compound & symmetry & functional & volume [Å^3/atom] \\
\hline
CdSb2O6 & P-31m & r²SCAN+rVV10 & 12.7 \\
HfCu4Al8 & I4/mmm & r2SCAN & 14.4 \\
Pd3Al & Pm-3m & r2SCAN & 14.5 \\
Ba5BiIr4O18 & P1 & r²SCANh & 15.6 \\